Q: What does PBEsol ΔSCF on r²SCAN+rVV10 geometries give for a surface Ga atom (bonded to 3 As, and to N of the adsorbate; 0.1 Å below the adsorbate-free surface's top heavy atom) beside the adsorbed product of the step NH3 → NH2* + H* (NH3 dissociates at a bond to H) on bare GaAs(110) (coverage 0.74 per nm²) (remark: its lab check passed, but had no case like this; the product may have lower forms)?
A: The core-level Ga 2p3/2 binding-energy shift (relative to the substrate's own line) is -0.25 eV.

Task: estimate the PBEsol ΔSCF on r²SCAN+rVV10 geometries result for a surface Ga atom (bonded to 5 O; 1.7 Å below the adsorbate-free surface's top heavy atom) beside reacted AlMe3 (split into C2H6Al (on Ga and O) and CH3 (on Ga)) on beta-Ga₂O₃ (010) (clean surface) (adsorbate coverage of 0.73 per nm²) (remark: its lab check passed, but had no case like this; the surface is metastable, as it has a lower form; other products may be lower).
Answer: core-level Ga 2p3/2 binding-energy shift (relative to the substrate's own line) 0.42 eV